triclinic ordered Ga0.2Al0.8P0.2As0.8 (P1), substitutional Si impurity at the As site (site 4 of 4), 1 out of 12 by LDA (remark: doubtful: it includes the strain energy of another functional's geometry) => substitution energy 2.14 eV
zinc blende ZnTe, substitutional P impurity at the Zn site, 1 out of 16 by HSE06 => calculated widest gap near the Fermi level 1.421 eV, calculated gap between filled and empty levels 0.000 eV, net spin moment of the cell 1 μB, largest spin moment on one atom 0.426 μB; vs measured: undoped ZnTe (F-43m): band gap = 2.26 eV (298 K)
monoclinic ordered Sn0.5Ge0.5Se2 (P2_1/m), free-standing 2D crystal, 2-layer by HSE06+D3 => electron affinity 5.40 eV
NiB (I41/amd), (110) surface, 4.1 Å film by LDA => density of states within about 0.2 eV of the Fermi level 0.368 states/eV per atom
orthorhombic ordered Hf0.25Ti0.75Ge (Pmmm), neutral Hf on the Ti site (next to 8 Ge and 4 Ti), 32-atom supercell, elemental reference states by r²SCAN => defect formation energy 0.05 eV
orthorhombic FeCu3O6 (iron copper oxide) (Cmmm) by vdW-DF-cx (remark: not the ground state) => density of states within about 0.4 eV of the Fermi level 0.606 states/eV per atom, spin polarisation near the Fermi level 6.21 %, largest spin moment on one atom 2.970 μB
Mg2CuF8 (C2/m) by PBEsol => onset of strong absorption (10 per μm) 1.067 eV, refractive index at 589 nm 1.592, refractive index at 193 nm 1.239, extinction coefficient at 193 nm 0.001
Ta8Pb (I4/mmm) by SevenNet-0 (machine-learned potential) => bulk modulus 162 GPa
tetragonal Ta-W-Al compound TaW6Al (P4/mmm), substitutional Si impurity at the Al site, 1 out of 4 by r²SCAN => lattice constant a 4.480 Å, lattice constant c 6.349 Å, mean distance from the doped site to its 8 nearest neighbours 2.728 Å, change in volume per atom -0.441 %
monoclinic Sr2InNbO6 (strontium indium niobium oxide) (P2_1/c), substitutional Ge impurity at the Nb site, 1 out of 4 by HSE06 => calculated widest gap near the Fermi level 4.196 eV, calculated gap between filled and empty levels 0.675 eV, net spin moment of the cell 1 μB, largest spin moment on one atom 0.237 μB
alpha-CuInSe2, substitutional Cl impurity at the Se site, 1 out of 16 by r²SCAN => lattice constant a 5.831 Å, lattice constant c 11.76 Å, mean distance from the doped site to its 4 nearest neighbours 2.822 Å, change in volume per atom 1.729 %
TiMo3Te8 (Cm), I substituting for Te (site 1 of 4), 1 in 16 by r²SCAN+SOC (remark: doubtful: it includes the strain energy of another functional's geometry) => substitution energy -0.45 eV
monoclinic ordered W0.4Mo0.6S0.8Se1.2 (Cm) by rVV10 => hole mass (harmonic mean over directions) 0.861 m_e
trigonal Ni-Au-Cu-Sn compound Ni2AuCuSn4 (P-3m1) by GAM (remark: doubtful: it includes the strain energy of another functional's geometry) => energy of formation 0.00 eV/atom
RbKAgP (Amm2), neutral Ag vacancy, 32-atom cell by r²SCAN => largest shift of a host atom 0.132 Å
tetragonal Zr-In-Sn compound Zr2InSn (P4/mmm), neutral missing Sn atom, simulation box of 32 atoms by r²SCAN => density of states within about 0.4 eV of the Fermi level 0.566 states/eV per atom